Calculated properties

| crystal | space group | method | perceptual lightness L* | a* | CIE b* | chroma C* |
|---|---|---|---|---|---|---|
| LuAgSn | P-62m | r²SCAN | 77 | -3 | 0.00 | 3 |
| TlInS | P2_1/m | r²SCAN+rVV10 | 73 | 0.00 | 7 | 7 |
| Sr2Zn3Ge | Pmm2 | r²SCAN | 76 | -6 | 17 | 18 |
| Zr3Ir2PdZn2Al | Amm2 | r²SCAN | 79 | -3 | 1 | 3 |
| PdPtTe3 | R-3 | r²SCAN+rVV10 | 79 | -3 | -2 | 3 |
| YPdGe2 | R-3m | r²SCAN | 75 | 1 | 1 | 2 |
| Nb3W2Mo3 | Immm | r²SCAN | 81 | 2 | -2 | 2 |
| YZnGa5 | P4/mmm | r²SCAN | 89 | 1 | 3 | 3 |
| LaRh3Ga2 | P6/mmm | r²SCAN | 83 | -8 | 15 | 17 |
| RuRhAlSi | F-43m | r²SCAN | 71 | 2 | 0.00 | 2 |
| LaMg2PtSn | I4mm | r²SCAN | 80 | 5 | 2 | 5 |
| MoPt2Zn | P4/mmm | r²SCAN | 80 | 2 | 0.00 | 2 |
| Li2Nd2Ge3 | Cmcm | r²SCAN | 75 | -1 | 3 | 3 |
| Nb3VRu | C2/m | r²SCAN | 83 | 0.00 | 3 | 4 |
| Sc5Pd6Zn | Immm | r²SCAN | 70 | 7 | 15 | 16 |
| Zr6SbN | R-3 | r²SCAN | 77 | -1 | -1 | 1 |
| Ag8ZnGa2 | C2/m | r²SCAN | 90 | -1 | 4 | 4 |
| Mg2Al | Cmcm | r²SCAN | 94 | 0.00 | -1 | 1 |
| Sc4NiSi8 | Pmm2 | r²SCAN | 77 | 1 | 1 | 1 |
| MgPd12Bi3 | P4/mmm | r²SCAN | 85 | -1 | 1 | 1 |
| TiTaCrMn | F-43m | r²SCAN | 78 | -2 | -2 | 3 |
| Sc4AsSeS2 | P2/m | r²SCAN | 54 | 7 | -2 | 7 |
| Ba2BiCu2S5 | C2/m | r²SCAN | 53 | -2 | -9 | 9 |
| CaPtBi2 | P4/nmm | r²SCAN+rVV10 | 85 | -1 | 17 | 17 |